Relaxed structures from a DFT study of Mg on Zn's site next to N on O's site in InGaZnO4 (P2/m)

They can include metastable forms and reference structures, such as a clean host or a free molecule. Learned potentials proposed many of the starting structures, and made any amorphous part.

A periodic cell (Ga24In24MgNO95Zn23, charge +1, net moment 2 μB), relaxed in HSE06:
168
Lattice="-6.6269 -7.6318 8.5523 -6.6422 7.5823 -8.6074 -3.3892 -9.5682 -8.6349" pbc="T T T"
N -9.939 -1.929 -14.855
O -13.346 -5.802 -12.817
O -6.702 -5.779 -12.783
O -8.366 -2.917 -12.767
O -10.004 -0.078 -12.769
O -9.994 -5.775 -12.692
O -11.583 -2.884 -12.74
O -8.313 2.81 -12.656
In -11.666 -4.849 -11.714
In -8.357 -4.843 -11.654
In -9.997 -1.968 -11.582
In -6.673 -1.95 -11.639
In -8.322 0.906 -11.637
O -11.707 -6.762 -10.7
O -6.719 -3.878 -10.667
O -8.362 -6.742 -10.557
O -10.021 -3.889 -10.561
O -8.347 -1.013 -10.648
Zn -11.677 -6.745 -8.713
Zn -5.034 -6.731 -8.67
Zn -6.687 -3.866 -8.675
Zn -8.332 -1.004 -8.654
Ga -13.377 -9.614 -8.629
Ga -15.01 -6.776 -8.633
Ga -8.372 -6.741 -8.613
Ga -10.023 -3.89 -8.607
Ga -5.03 -0.997 -8.59
Ga -6.678 1.856 -8.586
O -13.399 -7.737 -8.428
O -6.755 -7.718 -8.414
O -8.407 -4.857 -8.425
O -10.058 -2.003 -8.445
O -6.721 3.744 -8.38
O -9.973 -7.663 -8.315
O -11.624 -4.811 -8.325
O -4.975 -4.791 -8.309
O -6.624 -1.928 -8.297
O -8.277 0.938 -8.296
O -13.354 -9.636 -6.489
O -6.745 -9.608 -6.463
O -15.023 -6.74 -6.497
O -8.389 -6.747 -6.466
O -10.04 -3.892 -6.472
O -11.682 -1.042 -6.472
O -9.95 -9.554 -6.363
O -11.603 -6.697 -6.357
O -3.4 -3.869 -6.446
O -13.247 -3.847 -6.375
O -5.054 -1.009 -6.437
O -6.703 1.843 -6.427
O -8.358 4.693 -6.427
O -4.966 -6.649 -6.348
O -6.616 -3.814 -6.345
O -8.266 -0.961 -6.35
O -9.91 1.893 -6.343
O -4.903 4.756 -6.305
Ga -8.344 -10.53 -6.165
Ga -9.99 -7.67 -6.165
Ga -11.639 -4.816 -6.159
Ga -14.898 -10.593 -6.128
Zn -11.647 -10.553 -6.086
Zn -5.05 -10.528 -6.112
Zn -13.317 -7.686 -6.091
Zn -6.685 -7.667 -6.08
Ga -3.352 -7.552 -6.073
Zn -8.333 -4.81 -6.068
Ga -5.006 -4.769 -6.13
Zn -9.976 -1.959 -6.07
Ga -6.651 -1.931 -6.134
Zn -3.347 -1.927 -6.061
Ga -8.301 0.921 -6.127
Zn -4.995 0.925 -6.039
Zn -6.645 3.778 -6.045
O -8.339 -10.53 -4.221
O -9.996 -7.673 -4.222
O -11.645 -4.809 -4.214
O -5.01 -4.797 -4.192
O -13.291 -1.979 -4.24
O -6.667 -1.938 -4.194
O -8.318 0.907 -4.183
O -9.993 -13.372 -4.114
O -11.645 -10.529 -4.101
O -13.297 -7.673 -4.107
O -6.647 -7.642 -4.095
O -8.308 -4.791 -4.086
O -9.948 -1.944 -4.087
O -3.332 -1.924 -4.073
O -11.587 0.922 -4.101
O -4.967 0.94 -4.053
In -11.664 -12.448 -3.1
In -8.349 -12.434 -3.095
In -9.995 -9.576 -3.106
In -6.682 -9.554 -3.114
In -11.644 -6.719 -3.106
In -8.334 -6.707 -3.095
In -5.025 -6.692 -3.054
In -13.293 -3.865 -3.098
In -9.981 -3.854 -3.075
In -6.666 -3.842 -3.08
In -3.348 -3.834 -3.06
In -11.628 -1.006 -3.136
In -8.317 -0.992 -3.061
In -4.999 -0.981 -3.067
In -9.963 1.857 -3.059
In -6.642 1.867 -3.06
In -3.321 1.882 -3.038
O -11.676 -14.381 -2.103
O -6.674 -11.467 -2.123
O -8.35 -8.627 -2.104
O -10.005 -5.773 -2.092
O -3.373 -5.756 -2.062
O -11.659 -2.895 -2.076
O -5.022 -2.898 -2.071
O -6.672 -0.047 -2.062
O -8.377 -14.354 -1.969
O -9.993 -11.479 -1.991
O -11.641 -8.62 -1.984
O -5.03 -8.61 -1.956
O -13.29 -5.764 -1.979
O -6.67 -5.748 -1.96
O -8.313 -2.896 -1.959
O -1.677 -2.862 -1.94
O -9.995 -0.055 -1.937
O -3.32 -0.026 -1.94
Zn -6.679 -11.475 -0.12
Zn -8.332 -8.613 -0.12
Zn -9.983 -5.754 -0.106
Zn -3.345 -5.737 -0.072
Zn -11.634 -2.895 -0.091
Zn -4.999 -2.884 -0.086
Zn -6.652 -0.031 -0.077
Ga -10.008 -11.487 -0.047
Ga -5.031 -8.613 -0.004
Ga -6.677 -5.753 -0.017
Ga -8.326 -2.902 -0.018
Ga -1.699 -2.884 -0.003
Ga -3.349 -0.031 -0.003
O -8.399 -12.471 0.131
O -10.046 -9.606 0.158
O -11.697 -6.747 0.165
O -5.066 -6.729 0.181
O -6.715 -3.873 0.187
O -8.378 -1.021 0.183
O -1.72 -0.995 0.207
O -9.955 -15.381 0.305
O -6.63 -9.539 0.283
O -8.275 -6.678 0.285
O -9.929 -3.811 0.278
O -3.291 -3.798 0.305
O -11.663 -0.913 0.336
O -4.941 -0.948 0.31
O -6.691 -5.766 2.144
O -8.34 -2.915 2.148
O -8.254 -8.572 2.245
O -9.905 -5.718 2.234
O -4.917 -2.841 2.27
Ga -6.644 -9.548 2.425
Ga -8.293 -6.69 2.425
Zn -8.315 -12.389 2.522
Zn -4.983 -6.683 2.52
Ga -9.923 -3.851 2.46
Zn -6.632 -3.83 2.53
Ga -3.312 -3.814 2.477
O -8.312 -6.685 4.37
In -8.314 -8.605 5.444
In -6.635 -5.729 5.468
O -6.67 -7.655 6.441
Mg -6.686 -7.669 8.339

A periodic cell (Ga24In24MgNO95Zn23, net moment 1 μB), relaxed in HSE06:
168
Lattice="-6.6269 -7.6318 8.5523 -6.6422 7.5823 -8.6074 -3.3892 -9.5682 -8.6349" pbc="T T T"
N -9.971 -1.952 -14.866
Ga -8.325 -2.929 -14.711
O -13.343 -5.8 -12.824
O -6.706 -5.777 -12.792
O -8.35 -2.926 -12.764
O -10.004 -0.061 -12.765
O -10 -5.769 -12.689
O -11.644 -2.918 -12.673
O -8.312 2.811 -12.66
In -11.676 -4.84 -11.69
In -8.357 -4.831 -11.665
In -6.687 -1.959 -11.651
In -8.336 0.898 -11.652
In -10.006 -1.972 -11.639
O -11.703 -6.759 -10.698
O -6.712 -3.882 -10.661
O -8.359 -1.02 -10.653
O -8.362 -6.735 -10.56
O -10.01 -3.884 -10.55
Zn -11.68 -6.749 -8.711
Zn -5.028 -6.723 -8.679
Zn -6.687 -3.865 -8.677
Zn -8.336 -1.004 -8.668
Ga -13.368 -9.621 -8.648
Ga -8.367 -6.742 -8.616
Ga -10.019 -3.888 -8.609
Ga -5.031 -0.998 -8.592
Ga -6.678 1.862 -8.591
O -13.399 -7.738 -8.442
O -6.753 -7.715 -8.417
O -8.405 -4.86 -8.412
O -10.056 -2.003 -8.417
O -6.717 3.745 -8.393
O -9.97 -7.662 -8.318
O -11.62 -4.812 -8.317
O -4.978 -4.784 -8.297
O -6.627 -1.926 -8.292
O -8.276 0.937 -8.292
O -13.363 -9.64 -6.494
O -6.747 -9.613 -6.466
O -15.028 -6.756 -6.494
O -8.386 -6.756 -6.459
O -10.039 -3.897 -6.463
O -11.686 -1.039 -6.464
O -9.953 -9.557 -6.363
O -11.604 -6.705 -6.36
O -3.403 -3.863 -6.435
O -13.249 -3.846 -6.368
O -5.052 -1.007 -6.434
O -6.699 1.853 -6.433
O -8.358 4.697 -6.438
O -4.961 -6.66 -6.339
O -6.614 -3.816 -6.338
O -8.262 -0.959 -6.343
O -9.91 1.894 -6.341
O -4.907 4.766 -6.311
Ga -8.344 -10.528 -6.159
Ga -9.989 -7.674 -6.164
Ga -11.64 -4.822 -6.163
Zn -11.663 -10.549 -6.09
Zn -5.037 -10.52 -6.067
Zn -13.329 -7.698 -6.098
Zn -6.673 -7.674 -6.073
Ga -3.352 -7.621 -6.104
Zn -8.33 -4.816 -6.073
Ga -5.001 -4.783 -6.132
Zn -9.978 -1.958 -6.074
Ga -6.65 -1.933 -6.136
Ga -8.297 0.925 -6.135
Zn -3.346 -1.927 -6.048
Zn -4.994 0.93 -6.044
Zn -6.641 3.793 -6.043
O -8.348 -10.531 -4.216
O -9.997 -7.677 -4.22
O -11.646 -4.821 -4.22
O -5.011 -4.794 -4.189
O -13.294 -1.971 -4.228
O -6.661 -1.938 -4.195
O -8.307 0.915 -4.194
O -9.995 -13.378 -4.112
O -11.644 -10.529 -4.104
O -13.296 -7.677 -4.109
O -6.651 -7.65 -4.085
O -8.304 -4.796 -4.088
O -9.949 -1.942 -4.09
O -3.322 -1.916 -4.062
O -11.595 0.917 -4.094
O -4.966 0.944 -4.059
In -11.668 -12.448 -3.107
In -8.351 -12.435 -3.097
In -9.999 -9.58 -3.102
In -6.682 -9.567 -3.085
In -11.649 -6.726 -3.107
In -8.33 -6.714 -3.094
In -5.016 -6.697 -3.062
In -13.296 -3.87 -3.102
In -9.979 -3.859 -3.089
In -6.663 -3.844 -3.079
In -3.345 -3.832 -3.06
In -11.625 -1.005 -3.107
In -8.311 -0.99 -3.074
In -4.994 -0.977 -3.065
In -1.679 -0.968 -3.065
In -9.958 1.863 -3.073
In -6.64 1.877 -3.064
In -3.322 1.887 -3.044
O -11.69 -14.37 -2.117
O -6.709 -11.486 -2.089
O -8.356 -8.63 -2.094
O -10.005 -5.778 -2.097
O -3.372 -5.745 -2.057
O -11.653 -2.917 -2.096
O -5.022 -2.895 -2.07
O -6.668 -0.041 -2.069
O -8.357 -14.342 -1.987
O -10.001 -11.482 -1.985
O -11.648 -8.626 -1.983
O -13.294 -5.772 -1.983
O -6.667 -5.75 -1.959
O -8.311 -2.897 -1.965
O -9.964 -0.043 -1.962
O -5.021 -8.603 -1.945
O -1.678 -2.871 -1.938
O -3.329 -0.017 -1.938
Zn -6.685 -11.476 -0.103
Zn -8.331 -8.614 -0.108
Zn -9.979 -5.757 -0.111
Zn -3.344 -5.733 -0.073
Zn -11.623 -2.892 -0.104
Zn -4.996 -2.882 -0.085
Zn -6.645 -0.029 -0.083
Ga -8.373 -14.351 -0.038
Ga -10.011 -11.488 -0.043
Ga -5.027 -8.611 -0.004
Ga -6.675 -5.754 -0.016
Ga -8.322 -2.901 -0.021
Ga -1.694 -2.874 0.008
Ga -3.339 -0.031 0.008
O -9.956 -15.31 0.237
O -8.404 -12.466 0.152
O -10.048 -9.605 0.161
O -11.696 -6.747 0.163
O -5.064 -6.727 0.191
O -6.711 -3.873 0.184
O -8.362 -1.022 0.176
O -1.718 -0.99 0.174
O -6.627 -9.536 0.289
O -8.273 -6.678 0.284
O -9.92 -3.82 0.275
O -3.29 -3.795 0.307
O -11.601 -0.944 0.262
O -4.939 -0.947 0.306
O -6.693 -5.765 2.144
O -8.338 -2.914 2.144
O -8.255 -8.57 2.242
O -9.902 -5.715 2.239
O -4.919 -2.84 2.271
Ga -6.644 -9.546 2.439
Ga -8.292 -6.688 2.44
Zn -8.323 -12.409 2.515
Zn -4.985 -6.682 2.529
Ga -9.931 -3.839 2.452
Zn -6.634 -3.83 2.537
Ga -3.308 -3.809 2.476
O -8.304 -6.691 4.381
In -6.632 -5.731 5.503
O -6.661 -7.653 6.484
Mg -6.651 -7.647 8.421
